First-principles data

## CoRuF6 in R-3, (0001) surface, ending in half a plane of Co over 3 F
r²SCAN+U results
Co magnetic moment (topmost sites, within atomic spheres): 2.60 Bohr magnetons
Ru magnetic moment (topmost sites, within atomic spheres): 1.07 Bohr magnetons

## (010)-oriented orthorhombic F<sub>4</sub>H<sub>8</sub>N<sub>2</sub>OV surface in Pna2<sub>1</sub>, H termination above H (out of NH<sub>2</sub>), NH (out of NH<sub>2</sub>) and F
r²SCAN+U+rVV10 results
V magnetic moment (topmost sites, within atomic spheres): 0.73 Bohr magnetons

## (010)-oriented orthorhombic CrF<sub>7</sub>Na<sub>2</sub>Ni surface in Imma, half a layer of NaNiF termination above 2 F
r²SCAN+U results
Ni magnetic moment (topmost sites, within atomic spheres): 1.67 Bohr magnetons
Cr magnetic moment (topmost sites, within atomic spheres): 2.35 Bohr magnetons

## (100)-oriented orthorhombic Mn<sub>3</sub>Sn<sub>2</sub> surface in Pnma, Sn termination above MnSn
r2SCAN results
Mn magnetic moment (topmost sites, within atomic spheres): 4.11 Bohr magnetons

## 2H-NbSe2 in P63/mmc, (0001) surface, ending in Se over Nb
r²SCAN+rVV10 results
Nb magnetic moment (topmost sites, within atomic spheres): 0.56 Bohr magnetons

## (010)-oriented monoclinic BiMnO<sub>5</sub>P surface in P2<sub>1</sub>/c, O termination above O
r²SCAN+U results
Mn magnetic moment (topmost sites, within atomic spheres): 4.13 Bohr magnetons

## (010)-oriented orthorhombic Cr<sub>2</sub>Zr surface in Cmcm, Cr termination above 2 Zr
r2SCAN results
Cr magnetic moment (topmost sites, within atomic spheres): 3.46 Bohr magnetons

## (10-10)-oriented hexagonal AlGd<sub>3</sub>MnS<sub>7</sub> surface in P6<sub>3</sub>, half a layer of Mn termination above 2 S
r2SCAN results
Mn magnetic moment (topmost sites, within atomic spheres): 3.94 Bohr magnetons
Gd magnetic moment (topmost sites, within atomic spheres): 6.94 Bohr magnetons